DFT results

MACE-MPA-0 (machine-learned potential) run on Pt3ZrSSe7 (Cm) (remark: doubtful: it includes the strain energy of another functional's geometry) finished: ΔEf = -0.57 eV/atom